compound	symmetry	system	method	remark	result
Rb2KCs3O6	Imm2	-	SevenNet-l3i5 (machine-learned potential)	without LO-TO splitting	highest zone-center phonon 767 cm-1
Al2PAs	Pmn21	+2.4% strain along [010], no Poisson relaxation	hybrid DFT (HSE06)	-	electron effective mass 0.31 m_e
CuFeSi	P63/mmc	-	DFT (PBEsol)	not the ground state	lowest optical phonon at the zone centre (negative if imaginary) 73.08 cm⁻¹
Cd4HgS3Se2	Imm2	-	SCAN	-	calculated band gap 0.78 eV
SrNiF4	Cmcm	-	SOGGA	-	largest spin moment on one atom 1.702 μB
Sn3Pb2O8	C2/m	-	hybrid DFT (HSE06)	-	calculated smallest direct gap 3.500 eV
Pb2SrBaTe4	P2/m	-	PET-MAD-S 1.6 (machine-learned potential)	-	volume 37.6 Å³/atom
Sn2NbS2Se4	P3m1	biaxially strained by -2.4% in the (0001) plane	SCAN+rVV10	-	volume 23.1 Å³/atom
Ag2In2S3Te	C2	-	hybrid DFT (HSE06)	-	calculated band gap 1.36 eV
Ag3TeO3F3	R3	-	r2SCAN-L	-	formation energy -1.05 eV/atom
Au3La3AsP2H3	R3	-	DFT (PBEsol)	-	shear modulus (Hill average) 51.32 GPa; Young's modulus (Hill average) 130.0 GPa; elastic constant C11 197.6 GPa; elastic constant C12 72.06 GPa; elastic constant C13 55.87 GPa
Pt9Fe2Mn	P4/mmm	-	MACE-MPA-0 (machine-learned potential)	not the ground state	volume 15.1 Å³/atom
AuAl3O6	P-1	-	DFT (r2SCAN)	-	electron effective mass 2.30 m_e
Cs2SeS2	Cmc21	-3% strain along [001], no Poisson relaxation	hybrid DFT (HSE06)	-	mean distance to the nearest neighbour 2.741 Å; shortest distance from S to its first shell of neighbours 2.214 Å; longest distance from S to its first shell of neighbours 2.214 Å
PdCaSb	P63/mmc	-	PET-OMat-S (machine-learned potential)	-	bulk modulus 51 GPa
NbGe2	I4/mmm	biaxially strained by -0.75% in the (001) plane	DFT (PBEsol)	-	volume 15.8 Å³/atom
Sn3AlY12	P4/mmm	-	DFT (r2SCAN)	-	lattice constant a 4.821 Å; lattice constant c 19.29 Å; density 5.370 g/cm³; mean distance to the nearest neighbour 3.395 Å; shortest distance from Y to its first shell of neighbours 3.371 Å; longest distance from Y to its first shell of neighbours 3.431 Å
Si3Ge7	I-4m2	-	r2SCAN+rVV10	doubtful: it includes the strain energy of another functional's geometry	formation energy 0.01 eV/atom
CdScCsF6	P312	-	mBJ	-	calculated smallest direct gap 7.953 eV
Sn3GaIn4Zr8	I4/mmm	-	WC	doubtful	density of states within about 0.4 eV of the Fermi level 0.627 states/eV per atom
Co4NiRu	C2/m	-	DFT (LDA)	-	magnetic moment 1.17 μB/atom
In3K2	I4/mmm	-	DFT (PBEsol)	-	volume 35.1 Å³/atom
TiVCr2N4	Pmmm	at 2 GPa	DFT (r2SCAN)	-	volume 9.1 Å³/atom
RbKO6	C2/m	-	MACE-MPA-0 (machine-learned potential)	doubtful: it relaxed to a cell whose proportions differ from the given one's by over 8%	volume 18.9 Å³/atom